Calculated properties

HNiOF (R3m), spins parallel
functional: AM05
largest spin moment on one atom: 1.572 μB